First-principles data

Au₃PS₄ (Pmn2₁, #31), in the Ag₃PS₄ lattice; LAK; electron effective mass 0.48 m_e
gadolinium nickel antimonide Gd₃Ni₃Sb₄ (Fdd2, #43); PBE+U; formation energy -0.78 eV/atom
Ge₃Si₂Sn (Cm, #8), atomic ordering with Imm2 symmetry; r2SCAN meta-GGA; volume 23.5 Å³/atom
hcp Fe; DFT-LDA; density of states within about 0.2 eV of the Fermi level 1.157 states/eV per atom; mean Fermi velocity 3.919 10⁵ m/s; shear modulus (Hill average) 211.3 GPa; Young's modulus (Hill average) 527.6 GPa [measured: Fe (Im-3m): shear modulus 82 GPa (polycrystal, electrolytic); Fe (ferrite, Im-3m): Young's modulus 206 GPa]
sodium hafnium fluoride Na₃HfF₈ (Cmcm, #63), (010) biaxial strain, ε = -1.5%; DFT (PBE); calculated band gap 0.00 eV
CHfN₂Ta₂ (P-3m1, #164); MACE-MPA-0 (machine-learned potential); lowest optical phonon at the zone centre (negative if imaginary) 70.44 cm⁻¹
ordered PbHf₀.₅Ti₀.₅O₃ (R3m, #160); HSE06 hybrid DFT; calculated band gap 4.06 eV
ordered BaHf₀.₅Zr₀.₅O₃ (P4/mmm, #123); DFT (PBE); formation energy -3.37 eV/atom
NbTa3Co8 (P3m1); DFT-LDA; density 12.86 g/cm³; mean distance to the nearest neighbour 2.453 Å; lattice constant a 4.661 Å; lattice constant c 7.601 Å; mean distance from the Nb site to its 16 nearest neighbours 2.762 Å
ordered W₀.₅Mo₀.₅N (P6₃/mmc, #194), (0001) biaxial strain, ε = -0.75%; PET-OMat-S (machine-learned potential); energy relative to the unstrained cell 2.718 meV/atom; mean in-plane stress, positive in tension -5.771 GPa
lonsdaleite (C) (P63/mmc); PW91; calculated band gap 3.40 eV [measured: C (diamond, Fd-3m): band gap 5.4 eV (298 K)]
ordered Hf₀.₅Ti₀.₅Se₂ (P-4m2, #115); DFT (PBEsol); formation energy -0.90 eV/atom
titanium iridium silicide Ti₃IrSi₄ (Pm, #6); DFT-LDA; density of states within about 0.2 eV of the Fermi level 0.556 states/eV per atom
tin zinc oxide SnZnO₂ (P4mm, #99), at 6 GPa; GLLB-SC (remark: doubtful); hole mass (harmonic mean over directions) 0.510 m_e
tungsten titanium ruthenium oxide W₂TiRuO₈ (P2/m, #10); DFT (PBE); lattice constant a 4.828 Å; lattice constant b 2.867 Å; lattice constant c 9.635 Å; density 8.029 g/cm³; mean distance to the nearest neighbour 1.958 Å; β of the conventional cell 91.39 °
ordered WS₀.₇₅Se₁.₂₅ (Cm, #8), (100) biaxial strain, ε = +0.75%; GFN1-xTB (tight binding); volume 18.3 Å³/atom